CuGaTeS(0 1 0) surface (Cc) | r²SCAN+rVV10 | ionization potential 5.20 eV
MgSiO3 (magnesium metasilicate) (P-1), (0 1 1) facet | r²SCAN | ionization potential 7.08 eV
Na2S·5H2O(1 1 2) surface (Cmcm) | r²SCAN+rVV10 | ionization potential 4.61 eV
KBaPdTaO6 (Pnnm), (001) surface | r²SCAN+rVV10 | ionization potential 6.03 eV